Simulation summary

Formula; System; Functional; Remark; Cl 2p3/2 XPS peak position on a Fermi-referenced binding-energy scale calibrated with one measured line [eV]
adsorbate-free Co(0001); "Cl atom (in Cl2Si; bonded to Si) of reacted Si2Cl6 (split into Cl3Si2 (on Co) and 3 × Cl (on Co)), 1.19 nm⁻² coverage"; RPBE ΔSCF on r²SCAN+rVV10 geometries; "its lab check passed, but had no case like this; other products may be lower"; 198.95